Calculated properties

[harmonic transition-state theory on optB88-vdW//rev-vdW-DF2] the reaction SiIN(CH3)2* → SiN(CH3)2* + I* on Si-terminated C49-TiSi2(021) (axes a < c < b) (remark: the same calculation in rev-vdW-DF2 missed its lab check on barriers): log10 of the rate constant of the forward reaction in s⁻¹ at 200 °C = 11.2, log10 of the rate constant of the forward reaction in s⁻¹ at 300 °C = 11.7, log10 of the rate constant of the forward reaction in s⁻¹ at 400 °C = 12.1, log10 of the reverse rate constant in s⁻¹ at 300 °C, per site at unit coverages = 5.2
[r2SCAN ΔSCF on r2SCAN+rVV10 geometries] bare RuAl(110), Cl atom (bonded to 2 Ru and Al of the surface) of reacted SiMe3Cl (split into C2H6Si (on Ru), CH3 (on Ru) and Cl (on Al and Ru)), coverage 1.00 per nm² (remark: its lab check passed, but had no case like this; other products may be lower): Cl 2p3/2 BE (vs. E_F, one-point calibration to experiment) = 198.84 eV
[HSE06 on r2SCAN geometries] amorphous oxide with a metal composition of In:Ga:Zn = 2:1:1, O atom (neighbours Ga at 1.83 Å (which has 4 O), Ga at 1.92 Å (4 O), Zn at 2.02 Å (4 O), Zn at 2.03 Å (4 O); 2.63 Å from the defect) at an O vacancy holding two H (charge 0; as two H on metals; the missing O was bonded to 2 Ga and 1 Zn; nearest metals Ga at 1.9 Å, Zn at 1.9 Å, Ga at 2.2 Å, Ga at 2.8 Å and In at 3.6 Å) (remark: such values missed their lab check; a learned potential made the glass; includes a lasting rearrangement of the glass): nuclear quadrupole coupling constant C_Q of ¹⁷O = 2.39 MHz, η_Q = 0.88
[transition-state theory on ωB97M-V//PBE0-D3(BJ)] the gas-phase reaction ReF6 + H2O → ReF5(OH) + HF (remark: not checked against measurements; spin-orbit coupling is treated only roughly; the barrier from the reactants' complex may be much higher): decadic logarithm of the rate per molecule (s⁻¹) at T = 200 °C with 100 Pa of the co-reactant = -4.6, decadic logarithm of the rate per molecule (s⁻¹) at T = 300 °C with 100 Pa of the co-reactant = -3.4, decadic logarithm of the rate per molecule (s⁻¹) at T = 400 °C with 100 Pa of the co-reactant = -2.5
[DFT-PBEsol] rutile-type TiO2–GeO2 superlattice with (001) interfaces, repeating sequence of 2 then 1 cation planes, unstressed cell (remark: not checked against measurements): formation energy from 0.667 rutile TiO2 and 0.333 rutile GeO2 = 69.9 meV per formula unit
[DFT (r2SCAN)] zinc-blende GeSi, erbium replacing silicon (Er_{Si}), ordered model, q = -1, Er relaxed off-site (remark: rough, as an atom is too loosely held to be harmonic): minimum principal value of the onsite force-constant tensor Φ_ii of the erbium atom = 5.5 eV/Å², on-site force constant of Er along the intermediate principal axis = 5.5 eV/Å², on-site force constant of Er along the stiffest direction = 10.9 eV/Å²
[DFT-PBEsol] wurtzite GaN [P63mc], H migration by the interstitial mechanism, path: the lowest for long-range travel within one plane, charge +1 (remark: a rival form or path lies close; not checked against measurements): migration volume (positive if pressure raises the barrier) = -4.4 Å3, strain derivative of the migration barrier for biaxial strain in the (001) plane (tensile positive) = 87 meV/%, smallest signed change in migration barrier per unit tensile strain over all orientations, uniaxial stress along [100] = -4 meV/%, maximum strain derivative of the migration barrier over orientations, uniaxial stress along [100] (tensile strain positive) = 96 meV/%
[r2SCAN on r2SCAN+rVV10 geometries] H/Si(100)-(2×1) (1 ML, one H per dimer atom), reacted 2,2,6,6-tetramethyl-3,5-heptanedione (enol) (turned into C11H21O2 (with H from the slab, on Si)), θ = 0.42 nm⁻² (remark: other products may be lower): ΔE_vac (adsorbate-covered minus adsorbate-free surface) = -0.10 eV
[HSE06 (partly with r2SCAN force constants) + T-matrix and Boltzmann transport] MgO [Fm-3m], Fe on Mg's site, charge +1, 5 unpaired electrons, no free-carrier scattering, 1e20 defects/cm³, 300 K, relaxation-time approximation (remark: the same calculation in r2SCAN missed its lab check on dopants that give free carriers; the defect's scattering is probably a little low; leaves out scattering by the defect's spin or reorientation): frequency at which the cumulative κ_L reaches 50% of its total = 6.0 THz, mean free path below which phonons carry 50% of the heat = 33 nm
[rev-vdW-DF2] Ir_6/AlN(10-10) (clean surface), lowest-energy isomer identified, without surface reaction (remark: the same calculation in r2SCAN+rVV10 missed its lab check; a larger cell may hold a lower, longer shape; the flat form isn't level): energy per atom to break the cluster up completely into isolated adatoms on the surface = 1.89 eV, adatom detachment energy (one atom, final state an isolated adatom) = 3.00 eV, energy per atom relative to the bulk metal = 1.78 eV, average energy per atom needed to remove all atoms of the cluster from the surface to vacuum as free atoms = 5.93 eV, ΔE of fission into supported clusters of size 4 and 2 = 3.05 eV, ΔE of fission into supported clusters of size 3 and 3 = 2.48 eV
[r2SCAN+rVV10] ZrO2 in the polar orthorhombic Pca2₁ phase with Al on 6.25% of the cation sublattice, layered by filling adjacent cation planes ⊥ b in turn, and charge-compensating vacancies on 1.56% of O sites, cell and ions relaxed to zero stress, Zr30Al2O63 cell, single-domain state, 1 along the long axis, 3 along P measured from the fluorite phase (remark: not checked against measurements): elastic stiffness C11 = 312 GPa, elastic stiffness C22 = 381 GPa, elastic stiffness C33 = 383 GPa, elastic stiffness C23 = 127 GPa, elastic stiffness C13 = 96 GPa, elastic stiffness C12 = 128 GPa
[r2SCAN on PBEsol geometries] zirconium trialuminide [I4/mmm], site-exchange disorder, D0₂₃-type, degree of long-range order 0.74 on a scale from 0 (random) to 1 (ordered): g(E_F), electronic density of states per atom at the Fermi level = 0.37 states/(eV atom), excess energy per atom over the defect-free crystal = 0.162 eV/atom
[r2SCAN with a full core hole] reduced-density amorphous InGaZnO4 (ρ = 4.75 g cm⁻³), hydroxyl's O at interstitial H (charge +1) (remark: such values missed their lab check; a learned potential made the glass; some sites include a lasting rearrangement of the glass): shift of the onset of the O K-edge absorption (relative to the same atom without the defect, mean over the 3 sites where it's bonded to 2 In) = 1.93 eV, shift in the O K-edge absorption threshold from that of the same atom with no defect, average of the 3 sites with bonds to 2 indium and 1 zinc atoms = 2.20 eV, shift in the O K-edge absorption threshold from that of the same atom with no defect, average of the 6 sites with bonds to 1 indium and 2 zinc atoms = 1.97 eV, O K-edge absorption centroid shift relative to the same atom without the defect, averaged over 16 sites = 0.80 eV, change in centroid energy of an atom's O K-edge absorption on introducing the defect, lowest of 16 sites = 0.52 eV, shift in the centre of gravity of the O K-edge absorption with respect to the same atom in the absence of the defect, maximum across 16 sites = 1.36 eV
[rev-vdW-DF2] atomic Cl adsorbed on Al/Ni-terminated NiAl(110) precovered with 6.4 CH per nm², 0.94 nm² cell (remark: the surface itself rearranges; the layer has a lower arrangement that the search missed): q_Bader(ads) = -0.80 e, work function change upon adsorption, ΔΦ = 0.61 eV, highest harmonic wavenumber of the adsorbate = 293 1/cm
[HSE06 (partly with r2SCAN force constants) + T-matrix] zinc-blende AlAs [F-43m], Hf on Al's site, charge +1 (remark: not checked against measurements; the defect's scattering is probably a little low; a weak resonance can come from the cell's size): resonance frequency for phonon scattering = 1.7 THz
[DFT (r2SCAN)] diamond (carbon), substitutional molybdenum (Mo_{C}), total magnetic moment 0 μB for q = +2 and 1 μB for q = +1 (remark: a lower electronic state was found; one charge would lose its carrier to a band; such values missed their lab check): spectral width of the emission at T = 0 K (e⁻ capture, initial q = +2) = 0.18 eV